Calculated properties

(100) TaZr2Ge2 surface (P4/mbm), 3.5 Å film
functional: PET-OMAD-S (machine-learned potential)
E_surf: 2.40 J m-2

Pb3SSe2 (C2/c)
functional: r²SCAN
ΔEf: -0.68 eV/atom

A15 IrCr3
functional: r2SCAN+SOC
DOS near EF (about ±0.4 eV): 1.295 states/eV per atom

TaAl6 (I4/mmm), (001) surface, 14.3 Å film
functional: GGA-PBEsol
work function Φ: 4.37 eV

Co2Pt2Ni3 (I4/mmm), (001) surface, 12.2 Å film
functional: r²SCAN
DOS near EF (about ±0.2 eV): 0.968 states/eV per atom
spin polarization around the Fermi energy: -56.51 %
largest on-site spin moment: 2.028 μ_B

(001) wolframite-type iron vanadate surface, 9.5 Å film
functional: PBEsol+U
remark: not the ground state; doubtful: it includes the strain energy of another functional's geometry
E_surf: 1.24 J m-2

Sn2Ru (I4/mcm), substitutional cadmium impurity at the ruthenium site, 1 in 8
functional: GGA-PBEsol
ΔE_sub: 0.41 eV

Mo4S3Se2Te3 (Pm), neutral O interstitial, 24-atom cell
functional: GW (G₀W₀@r2SCAN)
computed max. energy gap near EF: 1.095 eV
computed HOMO-LUMO energy gap ΔEHL: 1.095 eV